Simulation summary

Mn$_{6}$O$_{7}$F$_{5}$ (space group P1)
functional: r2SCAN+U
Mn–O nearest-neighbor distance: 1.80 angstrom
Mn–F nearest-neighbor distance: 1.85 angstrom

MnPd14Ag (space group P4/mmm)
functional: DFT-r2SCAN
d$_{NN}$(Pd–Pd): 2.74 angstrom
Mn–Pd nearest-neighbor distance: 2.76 angstrom
Pd–Ag nearest-neighbor distance: 2.77 angstrom

Cs$_{8}$CmO$_{6}$ (space group P-1)
functional: r2SCAN+rVV10
minimum Cm–O interatomic distance: 2.13 angstrom
Cs–O nearest-neighbor distance: 2.60 angstrom

NpBa$_{2}$KS$_{5}$ (space group Immm)
functional: r2SCAN+rVV10
Np–S nearest-neighbor distance: 2.56 angstrom
Ba–S nearest-neighbor distance: 3.08 angstrom
K–S nearest-neighbor distance: 3.72 angstrom

SeF (space group P1)
functional: r2SCAN+rVV10
Se–F nearest-neighbor distance: 1.72 angstrom
d$_{NN}$(Se–Se): 2.30 angstrom

Zr3GaCN (space group P-3m1)
functional: DFT-r2SCAN
Zr–C nearest-neighbor distance: 2.25 angstrom
Zr–N nearest-neighbor distance: 2.29 angstrom
Zr–Ga nearest-neighbor distance: 2.92 angstrom

Ag$_{4}$MgLa$_{3}$ (space group P4/mmm)
functional: DFT-r2SCAN
La–Ag nearest-neighbor distance: 3.14 angstrom
Mg–Ag nearest-neighbor distance: 3.14 angstrom

Ga3Sn(BO3)4 (space group R32)
functional: DFT-r2SCAN
B–O nearest-neighbor distance: 1.37 angstrom
Ga–O nearest-neighbor distance: 1.94 angstrom
Sn–O nearest-neighbor distance: 2.33 angstrom

ZrVCo (space group Amm2)
functional: DFT-r2SCAN
V–Co nearest-neighbor distance: 2.41 angstrom
Zr–Co nearest-neighbor distance: 2.82 angstrom
d$_{NN}$(Zr–Zr): 2.85 angstrom

Y3InGa3 (space group C2/m)
functional: DFT-r2SCAN
d$_{NN}$(Ga–Ga): 2.53 angstrom
In–Ga nearest-neighbor distance: 2.70 angstrom
Y–Ga nearest-neighbor distance: 3.03 angstrom

MnZr$_{2}$Mg (space group P4/mmm)
functional: DFT-r2SCAN
Zr–Mn nearest-neighbor distance: 2.91 angstrom
d$_{NN}$(Mg–Mg): 3.05 angstrom

Mg$_{2}$Na$_{2}$SbP (space group P4mm)
functional: DFT-r2SCAN
Mg–P nearest-neighbor distance: 2.65 angstrom
Mg–Sb nearest-neighbor distance: 2.84 angstrom
Na–P nearest-neighbor distance: 3.02 angstrom
Na–Sb nearest-neighbor distance: 3.06 angstrom